* InMe3 adsorbed on bare Ru(0001), coverage 0.99 per nm², reacted: split into InCH3 (on Ru) and 2 × CH3 (on Ru), 2 In-C bonds opened: r²SCAN+rVV10 shortest bond from adsorbate In to surface Ru 2.69 Å, shortest bond from adsorbate C to surface Ru 2.28 Å